Simulation summary

The (11-20) surface of WC-type NbN (P-6m2) (7.3 Å film) was studied in DFT-PBEsol, where its DOS within ~0.2 eV of E$_F$ equals 0.551 states/eV per atom.
A (11$\bar{2}$0) surface slab of CrNiTe$_2$ (about 8 Å thick) was studied in DFT (LDA), where its DOS within ~0.2 eV of E$_F$ equals 0.781 states/eV per atom, its electron spin polarization in an energy window around E$_F$ equals 27.32 % and its maximum site-projected spin moment equals 3.527 μ_B.
A (110) surface slab of CoAgAl$_2$ (about 8 Å thick (on the ordered crystal's own axes)) was studied in DFT-PBE, where its DOS within ~0.2 eV of E$_F$ equals 0.484 states/eV per atom and its maximum site-projected spin moment equals 0.000 μ_B.
Within PW91, a (100)-oriented AgAl$_5$ surface (C2/m) (7.1 Å film) (remark: doubtful) is found to have a DOS within ~0.2 eV of E$_F$ of 0.497 states/eV per atom.
Within DFT (LDA), a (11$\bar{2}$0)-oriented L1₁-ordered PtCu surface (4.1 Å film) is found to have a DOS within ~0.2 eV of E$_F$ of 1.273 states/eV per atom.
Within DFT-PBE, the (0001) surface of In (P63/mmc) (19.4 Å film) is found to have a DOS within ~0.2 eV of E$_F$ of 0.534 states/eV per atom.
Within DFT-PBEsol, LaSbTe (P4/nmm) (remark: doubtful) is found to have a DOS within ~0.2 eV of E$_F$ of 0.217 states/eV per atom.
The (100) surface of TiMo3CN (Imm2) (8.5 Å film) was studied in DFT-PBE, where its DOS within ~0.2 eV of E$_F$ equals 0.788 states/eV per atom.
Within DFT-PBEsol, Ra (Im$\bar{3}$m) is found to have a DOS within ~0.2 eV of E$_F$ of 1.136 states/eV per atom and an average Fermi velocity of 3.880 10⁵ m/s.
Within rev-vdW-DF2, a (100)-oriented Y$_2$Pd$_2$Pb surface (P4/mbm) (3.9 Å film) (remark: doubtful) is found to have a DOS within ~0.2 eV of E$_F$ of 0.756 states/eV per atom.
a (110)-oriented RePtS$_2$Te$_2$ surface (Imm2) (15.3 Å film) was studied in DFT-PBEsol, where its DOS within ~0.2 eV of E$_F$ equals 0.411 states/eV per atom.
Within DFT-PBE, a (11$\bar{2}$0)-oriented NbMoB$_4$ surface (P6/mmm) (7.7 Å film) is found to have a DOS within ~0.2 eV of E$_F$ of 0.422 states/eV per atom.
Within DFT-PBEsol, a (100)-oriented IrNiGaBi surface (Pmn2$_1$) (3.9 Å film) is found to have a DOS within ~0.2 eV of E$_F$ of 0.610 states/eV per atom.
VW2Si6 (Immm) was studied in DFT-r2SCAN, where its DOS within ~0.2 eV of E$_F$ equals 0.287 states/eV per atom.
Within DFT-PBE, a (110)-oriented L21-TiNi$_2$Al surface (4.2 Å film) is found to have a DOS within ~0.2 eV of E$_F$ of 1.161 states/eV per atom.
Within LDA (VWN), the (0001) surface of AgMg3 (P63/mmc) (12.2 Å film) (remark: doubtful) is found to have a DOS within ~0.2 eV of E$_F$ of 0.409 states/eV per atom.
Within DFT-PBEsol, a (001)-oriented rocksalt ZrN surface (Fm$\bar{3}$m) (11.4 Å film) is found to have a DOS within ~0.2 eV of E$_F$ of 0.345 states/eV per atom.
The (10-10) surface of V3CN2 (P-3m1) (10.1 Å film) was studied in DFT-PBE, where its DOS within ~0.2 eV of E$_F$ equals 0.757 states/eV per atom.
Within WC, a (110)-oriented B1 TiC surface (9.1 Å film) is found to have a DOS within ~0.2 eV of E$_F$ of 0.390 states/eV per atom.
Within DFT-PBEsol, a (001)-oriented W$_2$Mo surface (I4/mmm) (14.2 Å film) is found to have a DOS within ~0.2 eV of E$_F$ of 0.828 states/eV per atom.
Within DFT-PBEsol, a (010)-oriented PdNiSi$_2$ surface (Pmn2$_1$) (10.7 Å film) is found to have a DOS within ~0.2 eV of E$_F$ of 0.335 states/eV per atom.
The (11-20) surface of Co3Ge2 (P-6m2) (3.9 Å film) was studied in DFT (LDA), where its DOS within ~0.2 eV of E$_F$ equals 1.322 states/eV per atom, its electron spin polarization in an energy window around E$_F$ equals -55.25 % and its maximum site-projected spin moment equals 1.373 μ_B.
Within DFT-PBE, the (110) surface of CrIrCoPb (F-43m) (4.5 Å film) (remark: doubtful: the run may have ended in a false, metastable or unconverged electronic or spin state) is found to have a DOS within ~0.2 eV of E$_F$ of 1.429 states/eV per atom, an electron spin polarization in an energy window around E$_F$ of 27.30 % and a maximum site-projected spin moment of 1.692 μ_B.
Within DFT-PBEsol, the (110) surface of TaNb3 (Fm-3m) (6.9 Å film) is found to have a DOS within ~0.2 eV of E$_F$ of 1.335 states/eV per atom.